Simulation summary

r²SCAN+rVV10 predicts that antipolar o-ZrO2 (Pbca) (epitaxially strained to the (001) plane of the polar phase at +2% biaxial strain, in its own lowest-energy orientation) (remark: not checked against measurements) has a shortest edge of the pseudocubic cell of 4.951 Å, a middle edge of the pseudocubic cell of 5.162 Å and a longest edge of the pseudocubic cell of 5.376 Å.
r²SCAN + T-matrix and Boltzmann transport gives vanadium substituting for Zn in wurtzite ZnO (direction-averaged, q = +3, n_def = 1e20 cm⁻³, carrier-phonon scattering not included) (remark: this method missed its lab check on dopants that give free carriers; the defect's scattering is probably a little low) a lattice thermal conductivity at 200 K of 37.4 W/(m K), a lattice thermal conductivity at 400 K of 20.2 W/(m K) and a lattice thermal conductivity at 600 K of 13.8 W/(m K).
LAK on r²SCAN geometries predicts that an O atom (bonded to 1 In, 1 Ga and 1 Zn; 2.55 Å from the defect) at an O vacancy (charge +2; the missing O was bonded to 1 In, 1 Ga and 1 Zn; nearest metals Zn at 2.0 Å, Ga at 2.5 Å, In at 2.5 Å, Zn at 3.2 Å and Ga at 3.6 Å) in amorphous In-Ga-Zn-O (In:Ga:Zn = 4:2:3) (remark: such values missed their lab check; a learned potential made the glass) has a quadrupole coupling C_Q of ¹⁷O of 5.00 MHz.
RPA+rSE@PBEsol//r²SCAN+rVV10 predicts that EtOH adsorbed on hydroxylated anatase TiO2(001), with 4.7 terminal OH per nm² (intact molecule, surface coverage 0.78 nm^-2) (remark: not checked against measurements; the real surface's reconstruction is left out) has an adsorption energy (negative if bound) of -0.89 eV.
PBE0-D3(BJ) predicts that the gas-phase reaction YF2 → YF + F (remark: not checked against measurements) has a bond dissociation enthalpy at 298 K of 619.1 kJ/mol and a reaction entropy at 298 K and 1 bar of 103 J/(mol K).
LDA predicts that tetragonal (P42/nmc) ZrO2 with Lu on 6.25% of the cation sites and Nb on 6.25% of the cation sites (stress-free, one quasi-random Zr28Lu2Nb2O64 cell) (remark: not checked against measurements) has a shortest edge of the pseudocubic cell of 5.031 Å, a middle edge of the pseudocubic cell of 5.050 Å and a longest edge of the pseudocubic cell of 5.102 Å.
HSE06 predicts that Li substituting for Zn adjacent to Sn substituting for Ga in InGaZnO4 [P2/m, No. 10] (cation-ordered phase, lowest-total-energy configuration at each defect charge) (remark: not checked against measurements) has a relaxation volume (charge 0) of 5.2 Å³, a slope of the formation energy with tensile biaxial strain in the (001) plane (charge 0) of -47 meV/% and a slope of the formation energy with tensile strain under uniaxial stress along [100] (charge 0) of -17 meV/%.
DD-RSH-CAM gives Zr substituting for Al in zinc-blende AlP [F-43m, No. 216] (remark: less sure for a partly filled d or f shell; this method missed its lab check) a transition level above valence band (+1/0) of 1.95 eV and a transition level below conduction band (+1/0) of 0.54 eV.
ωB97M-V//ωB97X-D3(BJ) gives the gas-phase dissociation GaH3(NMe3)⁺ → GaH3⁺ (as loosely held pieces) + NMe3 (remark: not checked against measurements) a dissociation energy at 0 K of 2.58 eV.
ωB97X-D3(BJ) gives the reactant complex of the gas-phase oxidative addition CoCp(CO) + SiH2Cl2 → CoH(SiHCl2)Cp(CO) (triplet spin state) an entropy at 298 K and 1 bar relative to the separated reactants of -142.8 J/(mol K), a Co-Cl distance (additional bond between the two reactants) of 2.71 Å, a Co-Cl Mayer bond order (additional bond between the two reactants) of 0.18, a total Hirshfeld charge on the first reactant's atoms of -0.09 e and a net spin population on the first reactant's atoms of 1.94.
ωB97M-V//ωB97X-D3(BJ) predicts that gaseous Nb(NH2)3 (name: triamidoniobium) (remark: a ground state's spin is unsure) has a Nb 4d share of the extra electron's orbital in the relaxed anion of 93 %, a H 1s share of the extra electron's orbital in the relaxed anion of 5 % and a root-mean-square radius of the extra electron's orbital in the relaxed anion of 1.4 Å.
ωB97X-D3(BJ) gives gaseous Mo(NtBu)F (name: (tert-butylimido)fluoromolybdenum) a Hirshfeld charge on the Mo atom of 0.55 e, a Hirshfeld charge on the tert-butylimido ligand of -0.20 e, a Hirshfeld charge on the F atom of -0.35 e, a Hirshfeld spin population on the Mo atom of 3.07, a Hirshfeld spin population on the tert-butylimido ligand of -0.11 and a Hirshfeld spin population on the F atom of 0.04.
r²SCAN+rVV10 predicts that the reaction O-H* + P(NMe2)3 → O-P(NMe2)2* + HNMe2 (first ligand exchange) on alpha-cristobalite SiO2 (101) surface, single silanol coverage 4.9 /nm² (1.63 nm² slab cell) has a length of the new P-O bond in the product of 1.62 Å.
ωB97M-V//ωB97X-D3(BJ) gives the gas-phase reaction Hf(MeCp)2(CH3)2 + Si(NH2)4 → Hf(NHSi(NH2)3)(MeCp)(CH3)2 + MeCpH (second reactant: a molecular model of an amino group; surface modeled: silicon nitride; MeCpH: 1-methylcyclopentadiene) (remark: not checked against measurements; another of the model's groups binds in the highest saddle, which may lie too low) an activation enthalpy at 298 K (from separated reactants, singlet path) of 97.3 kJ/mol.
RPBE on rescaled r²SCAN geometries predicts that a suspended 0.63 nm diameter [100]-oriented nanowire of ZrN [Fm-3m, No. 225] (12-atom Zr6N6 repeat unit, axial transport at 300 K) (remark: not checked against measurements) has a ballistic conductance (Fermi level shifted by -0.2 eV) of 3.09 G₀, a ballistic conductance (Fermi level shifted by -0.1 eV) of 3.81 G₀, a ballistic conductance (Fermi level shifted by +0.1 eV) of 4.04 G₀ and a ballistic conductance (Fermi level shifted by +0.2 eV) of 4.74 G₀.
ωB97M-V//ωB97X-D3(BJ) gives the gas-phase dissociative ionization e⁻ + SiEt3 → SiEt2 + C2H5⁺ + 2 e⁻ (remark: not checked against measurements) a thermochemical threshold energy at 0 K of 10.39 eV.